DFT results

M08-HX predicts that O substituting for N (O_N) (next to 2 Fe) in Ac2FeN3 (Immm) (1/18 substitution) (remark: doubtful) has a net spin moment of the cell of 0.000 μB and a largest spin moment on one atom of 3.204 μB.
r²SCAN+SOC predicts that YPt4Ge(001) surface (Pmma) (film 20.5 angstroms in thickness) has a work function of 3.82 eV.
HSEsol gives NaCeSe2 (R-3m) a largest spin moment on one atom of 0.987 μB.
DFT-LDA gives Cs2HgSnTe4(100) surface (I-42m) (film 4.5 angstroms in thickness) a calculated band gap of 1.39 eV.
DFT (PBEsol) gives the (100) surface of Ru5Rh (C2/m) (4.7 Å film) a surface energy of 3.30 J/m2.
HSE06 hybrid DFT predicts that AgCuAu2Sn2(110) surface (Cmme) (film 10.6 angstroms in thickness) (remark: doubtful: it includes the strain energy of another functional's geometry) has a surface energy of 0.64 J/m2.
PET-OMAD-S (machine-learned potential) predicts that CaPtGa2 (Cmcm) has a volume of 18.6 Å³/atom.
DFT-LDA predicts that WMoC(10-10) surface (P-3m1) (film 5.3 angstroms in thickness) (remark: doubtful: it includes the strain energy of another functional's geometry) has a surface energy of 3.57 J/m2.
HISS gives Hf2TiMoN2(010) surface (Amm2) (film 7.5 angstroms in thickness) a density of states within about 0.2 eV of the Fermi level of 0.346 states/eV per atom.
PBEsol+DMFT predicts that Ba2ZrRuO6 (Fm-3m) has a largest lasting moment of a d shell in the paramagnet of 1.687 μB and a largest instantaneous moment of a d shell of 2.050 μB.
HSE12s gives Y5GaAl4(110) surface (P4/mmm) (film 10.1 angstroms in thickness) a density of states within about 0.2 eV of the Fermi level of 0.473 states/eV per atom.
HSE06 hybrid DFT predicts that a neutral Zn-on-Pt antisite (Zn_Pt) in Pt2PdZn4 (I4/mmm) (28-atom host supercell, chemical potentials taken from the elemental phases) (remark: doubtful: it includes the strain energy of another functional's geometry) has a formation energy of 1.73 eV.
r2SCAN meta-GGA predicts that Cu2NiGeS4 (Fmm2) (remark: doubtful) has a largest spin moment on one atom of 0.943 μB.
DFT (PBEsol) gives Ta3Nb2Ge (Cmmm) a formation energy of -0.14 eV/atom.
HSE06 hybrid DFT gives N substituting for C (next to 2 Nb and 2 Si) in NbSi2C3 (Cm) (1 in 15) a density of states within about 0.4 eV of the Fermi level of 0.163 states/eV per atom.
HSE06 hybrid DFT gives Rh2In5(100) surface (C2/m) (film 13.2 angstroms in thickness) a calculated band gap of 0.00 eV.